DFT results

an O vacancy with added Cl near the interface of amorphous HfO2 on amorphous SiO2, 2.7 Å into the amorphous HfO2 from interface 1 / HISS (remark: one site in one model; the same calculation in HSE06 missed its lab check) / transition level above valence band of amorphous HfO2 (+1/0): 5.14 eV